First-principles data

With r²SCAN, we obtain for copper(II) phosphate in #14 a shear modulus G of 60 GPa and a modulus of elasticity in tension of 155 GPa. Calculations on RuGe2 in #12 with r²SCAN yield a shear modulus G of 103 GPa and a modulus of elasticity in tension of 253 GPa.